Calculated properties

| formula | space group | method | electronic DOS at the Fermi energy [per eV per atom] |
|---|---|---|---|
| monoclinic NbV3Ga2 | No. 12 | r2SCAN | 0.55 |
| orthorhombic ScTe2 | No. 71 | r2SCAN+rVV10 | 0.28 |
| orthorhombic Sc3Zr2Al3 | No. 71 | r2SCAN | 0.77 |
| monoclinic Ta2NbTe6 | No. 12 | r2SCAN+rVV10 | 0.40 |
| cubic SrPdCu4 | No. 216 | r2SCAN | 0.23 |
| tetragonal Zr5S4 | No. 87 | r2SCAN | 0.71 |
| monoclinic Dy2Al3Si2 | No. 12 | r2SCAN | 0.27 |
| monoclinic WNi4Pt3 | No. 12 | r2SCAN | 0.74 |
| monoclinic YbGa4 | No. 12 | r2SCAN | 0.24 |
| orthorhombic TiCo5 | No. 65 | r2SCAN | 0.64 |
| tetragonal ScRh2Ge2 | No. 139 | r2SCAN | 0.48 |
| monoclinic Sr2Zn3In | No. 8 | r2SCAN | 0.45 |
| Eu2Co2O2SeS | P3m1 | r2SCAN | 0.36 |
| monoclinic SrLaC4 | No. 12 | r2SCAN | 0.19 |
| monoclinic Rb2Cu2MnTe4 | No. 12 | r2SCAN+rVV10 | 0.32 |
| tetragonal CrMn4Co3 | No. 123 | r2SCAN | 0.56 |
| orthorhombic USeS | No. 62 | r2SCAN | 0.016 |
| orthorhombic BaAg2GeTe4 | No. 23 | r2SCAN+rVV10 | 0.046 |
| tetragonal platinum (Pt) | No. 139 | r2SCAN | 1.07 |
| tetragonal Y2IrGa8 | No. 123 | r2SCAN | 0.34 |
| orthorhombic Y3Sc2Zn3 | No. 71 | r2SCAN | 1.19 |
| trigonal HfTiInN | No. 164 | r2SCAN | 0.41 |
| orthorhombic Ti5Ir6Al | No. 71 | r2SCAN | 0.52 |
| monoclinic La6Ru2Ag | No. 12 | r2SCAN | 0.72 |
| kagome iron monostannide | No. 191 | r2SCAN | 0.45 |
| hexagonal Zr3PdPtAuZn3 | No. 174 | r2SCAN | 0.65 |
| tetragonal CrPd3Pt4 | No. 139 | r2SCAN | 1.27 |
| orthorhombic Ni4Pt3 | No. 71 | r2SCAN | 1.02 |
| cubic DyGa3 | No. 221 | r2SCAN | 0.42 |
| orthorhombic Sr3Au3Zn8 | No. 71 | r2SCAN | 0.42 |
| Ni3Ti(PO4)4 | Pm | r2SCAN+U | 0.086 |
| orthorhombic Sc4Mg2Zr | No. 65 | r2SCAN | 0.94 |